DFT results

crystal & symmetry & case & method & remark & result \\
\hline
Sn$_{2}$HfSe$_{6}$ & #12 & - & PBE+D3(BJ) & - & a 13.98 Å; unit-cell parameter b 3.797 Å; c 8.848 Å \\
chromium diboride (CrB$_{2}$) & - & (11-20) film, with a thickness of about 7 Å & DFT-LDA & - & near-Fermi-level density of states (DOS, window half-width ≈ 0.2 eV) 0.688 states/eV per atom; spin polarization near E$_{F}$ -3.99 %; maximum atom-resolved spin moment 0.337 Bohr magnetons \\
Bi2Sb2Se3S3 & Cm & sheet, 1 layer & PBE+D4 & - & theoretical minimum direct band gap 1.081 eV \\
GeSb$_{2}$Se$_{2}$Te$_{2}$ & #160 & neutral Se antisite on the Sb site (next to 3 Sb and 3 Se), 28-atom supercell, referenced to the pure elements & rev-vdW-DF2 & - & formation enthalpy 0.16 eV \\
Zn$_{5}$HgS$_{5}$Te & #156 & - & GGA-PBE & - & a 3.954 Å; c 19.90 Å \\
ordered Ge$_{0.5}$Si$_{0.5}$O$_{2}$(001) surface & #5 & 12.7-Å-thick slab & PBE+D3(BJ) & - & ionisation energy 8.17 eV \\
ZrRe2 & P63/mmc & neutral Zr vacancy, 36-atom cell, Re-rich & GGA-PBEsol & - & formation enthalpy 3.59 eV \\
IrPdSi2 & Pmn21 & (100) surface, 5.3 Å film & GGA-PBE & - & work function φ 4.81 eV \\
Mo$_{2}$WS$_{3}$Se$_{3}$ & #8 & sheet, 2-layer & rev-vdW-DF2 & doubtful & ionisation energy 4.60 eV \\
hexagonal H$_{2}$CdO$_{2}$ & - & sheet, 4-layer & r2SCAN+D3(BJ) & - & thickness d from the bottommost to the topmost atom 17.94 Å; mean interlayer distance 4.597 Å \\
hafnium oxide (HfO$_{2}$) & #61 & (001) slab, 15.1-Å-thick slab & GGA-PBEsol & - & mean distance to the closest neighbouring atom 2.058 Å; distance between the top and bottom atomic planes of the slab 14.37 Å; smallest interatomic separation 1.954 Å \\
NaAgCl2 & P3m1 & Cd substituting for Na (site 2 of 3), 11.1% Cd & r²SCAN & - & theoretical largest E$_{g}$ near the Fermi energy 1.571 eV; theoretical energy of the lowest unoccupied state relative to the highest occupied state 0.112 eV \\
SnSSe & #156 & neutral H in an interstitial position, 36-atom supercell, referenced to the pure elements & SevenNet-0 (machine-learned potential) & doubtful: it includes the strain energy of another functional's geometry & formation enthalpy 0.38 eV \\
InGa5As6 & P3m1 & Ge substituting for Ga (site 2 of 5), 1 in 20 & r²SCAN & - & a 4.063 Å; c 20.04 Å; average distance from the dopant site to its 4 nearest neighbors 2.510 Å; volumetric strain based on volume per atom 0.810 % \\
PbSi$_{3}$Ge$_{4}$ & #6 & substitutional Bi impurity at the Si site (next to 2 Ge, 1 Pb and 1 Si), 16.7% Bi-doped & GGA-PBE & - & theoretical energy of the lowest unoccupied state relative to the highest occupied state 0.000 eV \\
ordered Ga$_{0.8}$Al$_{0.2}$P(100) surface & #82 & 8.7-Å-thick slab & GGA-PBE & - & surface formation energy 1.09 J m⁻² \\